First-principles data

According to r2SCAN, Ba2MgAgZn2 (space group Ibam) has a bulk modulus of 24 GPa.

According to r2SCAN, trigonal In2YBa3O6 (space group P-3m1) has an absorption of a small sphere in water (400 to 700 nm) of 6.3 μm²/μm³ and an absorption of a small sphere in water (700 to 1350 nm) of 1.8 μm²/μm³.

At the r2SCAN level, hexagonal Pd6SiAs2 (space group P-62m) shows a shear modulus of 36.5 GPa, a Young's modulus of 102 GPa, a Poisson ratio of 0.40, a density of 10 g/cm³, a hydrostatic bulk modulus of 162 GPa and a universal anisotropy index of 0.59.

According to r²SCAN+rVV10, monoclinic CdTlK2Br6 (space group P21/c) has a states at the Fermi level of 0.38 per eV per atom.

At the r2SCAN level, Ca3PbTi4O12 (space group Pm) shows a distance to the next valence band of 0.69 eV.

At the r2SCAN level, rhombohedral In2Sr2Ba3 (space group R-3m) shows a shear modulus of 9.8 GPa, a Young's modulus of 25.0 GPa, a Poisson ratio of 0.28, a density of 4.49 g/cm³, a hydrostatic bulk modulus of 18.8 GPa and a universal anisotropy index of 0.25.

According to r2SCAN, Ba2MgF6 (space group I4/mmm) has a bulk modulus of 68 GPa.

According to r²SCAN+rVV10, tetragonal Ag5LiBr8 (space group I-4) has a formation energy of -0.6 eV per atom.

At the r2SCAN level, orthorhombic Ir2Mg5La (space group Immm) shows a wavelength (dip in reflectance) of 440 nm and a reflectance (dip in reflectance) of 50 %.

At the r²SCAN+rVV10 level, tetradymite-type Hf2PTe2 shows a band centre from the Fermi level (filled shells, Te 5p) of -2.69 eV.

According to r2SCAN, SrAgScSe2S (space group Cmcm) has an energy above hull of 68 meV/atom, a cohesive energy of 4.43 eV/atom and a density of 5.16 g/cm³.

At the r2SCAN level, orthorhombic Rh5Ca2Ge4 (space group Fmmm) shows a states at the Fermi level of 0.45 per eV per atom.

At the r²SCAN+U shifted to the HSE06 gap level, monoclinic double perovskite WCoSr2O6 shows a refractive index at long wavelengths of 2.14, an electronic permittivity of 4.60, a refractive index at 589 nm of 2.22, a birefringence at long wavelengths of 0.005, a birefringence at 589 nm of 0.005 and a Abbe number of 20.

According to r²SCAN+rVV10, monoclinic AuY4Te2S (space group P2/m) has a mean Bader basin volume (Y) of 16.3 Å³, a mean Bader basin volume (Au) of 36.9 Å³, a mean Bader basin volume (Te) of 39.6 Å³ and a mean Bader basin volume (S) of 29.3 Å³.

At the r2SCAN level, triclinic SnGaMg (space group P-1) shows a colour CIELAB (L*) of 89, a colour CIELAB (a*) of -1, a colour CIELAB (b*) of 5 and a colour CIELAB (C*) of 5.

According to r2SCAN, monoclinic CuC2N8·H2O (space group C2/c) has a quadrupole coupling size (H) of 0.271 MHz and a highest NQR line (H) of 0.210 MHz.